Crystal; Space group; experiment; Method; Result
TlIF6; P1, #1; -; r²SCAN; "mass per unit volume 5.11 g/cm^3; E_coh per atom 2.80 eV atom⁻¹"
caesium platinide (Cs2Pt); P63/mmc, #194; -; GGA-PBE; "mass per unit volume 6.34 g/cm^3; E_coh per atom 2.31 eV atom⁻¹"
LiMgFeV2O8; Cm, #8; -; r²SCAN+U; "mass per unit volume 3.57 g/cm^3; energy above the convex hull of competing phases 10 meV atom⁻¹"
B2 rhodium monosilicide; -; density 8.4 g/cm³ (B2, X-ray density); r²SCAN; "mass per unit volume 8.46 g/cm^3; energy above the convex hull of competing phases 339 meV atom⁻¹; E_coh per atom 5.56 eV atom⁻¹; electronic DOS g(E_F) 0.91 per eV per atom"
potassium aluminum oxide KAl9O14; P21/c, #14; -; r²SCAN; "mass per unit volume 3.24 g/cm^3; energy above the convex hull of competing phases 15 meV atom⁻¹; E_coh per atom 6.26 eV atom⁻¹"
Zr10Fe10Si10H9; P-4, #81; -; GGA-PBEsol; "mass per unit volume 6.37 g/cm^3; electronic DOS g(E_F) 0.70 per eV per atom"
Cs4FeS2I2; Immm, #71; -; r²SCAN+rVV10; "mass per unit volume 4.10 g/cm^3; energy above the convex hull of competing phases 49 meV atom⁻¹; E_coh per atom 3.29 eV atom⁻¹"
yttrium orthoscandate (YScO3); R32, #155; YScO3 (perovskite, Pnma): density 4.931 g/cm³ (from unit-cell volume); r²SCAN; "mass per unit volume 4.62 g/cm^3; energy above the convex hull of competing phases 75 meV atom⁻¹; E_coh per atom 7.13 eV atom⁻¹"
radium silver sulfide RaAg2S2; I41/amd, #141; -; r²SCAN+rVV10; "mass per unit volume 6.04 g/cm^3; energy above the convex hull of competing phases 30 meV atom⁻¹; E_coh per atom 3.83 eV atom⁻¹"
intermetallic VNiPt; Cmcm, #63; -; r²SCAN; "mass per unit volume 13.11 g/cm^3; energy above the convex hull of competing phases 70 meV atom⁻¹; E_coh per atom 5.41 eV atom⁻¹; electronic DOS g(E_F) 0.71 per eV per atom"
rock-salt EuSe; Fm-3m; density 6.45 g/cm³ (halite), cohesive energy 861.8 kJ/mol (atomisation enthalpy at 298.15 K, weighted average of three measurements, Knudsen effusion mass spectrometry); GGA-PBE; "mass per unit volume 6.73 g/cm^3; energy above the convex hull of competing phases -468 meV atom⁻¹; E_coh per atom 4.33 eV atom⁻¹; electronic DOS g(E_F) 0.41 per eV per atom"
CuMoCl5; C2/m; -; r²SCAN+rVV10; "mass per unit volume 3.66 g/cm^3; energy above the convex hull of competing phases -9 meV atom⁻¹; E_coh per atom 3.46 eV atom⁻¹"
intermetallic SrLa3Al8; P-4m2, #115; -; r²SCAN; "mass per unit volume 4.41 g/cm^3; energy above the convex hull of competing phases 4 meV atom⁻¹; E_coh per atom 4.00 eV atom⁻¹; electronic DOS g(E_F) 0.62 per eV per atom"
rhenium beryllium silicide Re3Be2Si4; Immm, #71; -; r²SCAN; "mass per unit volume 10.51 g/cm^3; E_coh per atom 5.78 eV atom⁻¹; electronic DOS g(E_F) 0.45 per eV per atom"
rhenium diboride (ReB2); R-3m, #166; ReB2 (P63/mmc): density 12.7 g/cm³; r²SCAN; "mass per unit volume 12.60 g/cm^3; energy above the convex hull of competing phases 80 meV atom⁻¹; E_coh per atom 7.02 eV atom⁻¹; electronic DOS g(E_F) 0.19 per eV per atom"
titanium beryllium silicide TiBeSi; P-6m2, #187; -; r²SCAN; "mass per unit volume 3.73 g/cm^3; energy above the convex hull of competing phases 43 meV atom⁻¹; E_coh per atom 4.93 eV atom⁻¹; electronic DOS g(E_F) 0.21 per eV per atom"